Calculated properties

Crystal; Space group; Method; Electron effective mass [electron masses]
SrLaNiTaO6; Cm, No. 8; r2SCAN+U; 3.30
MoI3; P6_3/mcm, No. 193; r2SCAN+U+rVV10; 1.40
AgPd(CO3)2; P-1, No. 2; r²SCAN; 8.30
C6H14Cl6N2Pt; R-3m, No. 166; r2SCAN+rVV10; 7.30
CaZnAsI; R-3m; r2SCAN+rVV10; 0.16
YAg3Se3; R-3, No. 148; r²SCAN; 0.18
CaAgNiF6; C2/c, No. 15; r2SCAN+U; 2.80
C14H14N4O7; P2_1, No. 4; r2SCAN+rVV10; 4.50
RbC2N3; P2_1/c, No. 14; r²SCAN; 12.00
Na2CeYS4; P2/m, No. 10; r²SCAN; 0.88
BiB2O4F; P3_2, No. 145; r²SCAN; 2.00
Cs3ZnF5; I4/mcm, No. 140; r²SCAN; 0.53
Sr2InO3F; P4/nmm, No. 129; r²SCAN; 0.38
Cs3RbAu6S5; P31m, No. 157; r2SCAN+rVV10; 0.77
Ag2USb2S6; C2/m, No. 12; r²SCAN; 11.00
BaCaHfZrO6; F-43m, No. 216; r²SCAN; 0.56
KNaCdO2; C2/m; r²SCAN; 0.40
C13H16N2O2S; P-1; r2SCAN+rVV10; 4.40
ordered CaTe0.8S0.2; Immm, No. 71; r2SCAN+rVV10; 0.42
(NH4)2HPO4; P21/c; r2SCAN+rVV10; 0.52
Cu3Fe4CmO12; Im-3; r2SCAN+U; 16.00
PbCu2(SeO3)2Br2; Cmcm, No. 63; r²SCAN; 2.60
LiCe2Br6; C2/m, No. 12; r2SCAN+rVV10; 27.00
CaYb(CN2)I2; Cm; r2SCAN+rVV10; 0.82